Bi5RbTe8 (C2/m, No. 12), Va_{Te}, site 4i at 0.07 0 0.67
functional: DD-RSH-CAM
remark: further charges may be stable
transition level above valence band (+2/0): 0.70 eV
transition level below conduction band (+2/0): 0.42 eV

monoclinic Ga2O3, Zn_{Ga}-Zn_{Ga}
functional: DFT (r2SCAN)
remark: the host may rearrange around Zn_Ga–Zn_Ga(+1)
transition level above valence band (+1/0): -0.01 eV

GaBaF5 (P2_12_12_1, No. 19), O_{F}, site 4a at 0.02 0.86 0.0
functional: r2SCAN with HSE06 band edges
transition level above valence band (0/-1): 3.59 eV
transition level below conduction band (0/-1): 4.95 eV

SbAs3Se6 (P2_1/m, No. 11), Sn_{As}, site 2e at 0.91 0.25 0.15
functional: r2SCAN+rVV10 with HSE06 band edges
transition level above valence band (0/-1): 0.12 eV
transition level below conduction band (0/-1): 0.82 eV

ZnGa2SiAs4 (I-42m), interstitial H
functional: hybrid DFT (HSE06)
transition level above valence band (+1/-1): 0.86 eV
transition level below conduction band (+1/-1): 0.82 eV

TiSnO4 (Cm), Fe on Sn's site, site 2a at 0.68 0 0.65
functional: r2SCAN with HSE06 band edges
remark: further charges may be stable
transition level above valence band (+1/0): 1.20 eV
transition level below conduction band (+1/0): 2.47 eV
transition level above valence band (0/-1): 1.32 eV
transition level below conduction band (0/-1): 2.35 eV
transition level above valence band (-1/-2): 3.01 eV
transition level below conduction band (-1/-2): 0.66 eV

MoSeS (P-3m1, No. 164), N_{S}
functional: r2SCAN+rVV10 with HSE06 band edges
transition level above valence band (0/-1): 0.30 eV
transition level below conduction band (0/-1): 0.96 eV

WO8P2 (C2/m, No. 12), F_{O}, site 4i at 0.01 0 0.76
functional: DD-RSH-CAM
remark: further charges may be stable
transition level above valence band (+1/0): 3.29 eV
transition level below conduction band (+1/0): 2.10 eV